Simulation summary

Q: What does r²SCAN give for BaFeAsO (No. 129)?
A: The mean ε2 over 800–2500 nm (interband only, no Drude term) is 7.5.